CaAgSn3 (I4mm) by PET-OMat-S (machine-learned potential) → energy of formation -0.22 eV per atom